We ran rSCAN on Pt4SO3 (I-42m) and found that its calculated band gap is 0.00 eV.
When tetragonal ordered In₀.₅Ga₀.₃₇₅Al₀.₁₂₅P (No. 115) is calculated with GGA-PBEsol (remark: doubtful), the mean high-frequency relative permittivity is 10.73, the directionally averaged lattice thermal conductivity κ_L at 300 K is 35.15 W/(m K), the κ_L perpendicular to c at 300 K is 40.55 W/(m K), the κ_ph ∥ c at 300 K is 24.36 W/(m K), the average lattice thermal conductivity of the isotopically pure crystal at 300 K is 35.81 W/(m K) and the long-wavelength refractive index n_∞ averaged over polarisation directions is 3.276.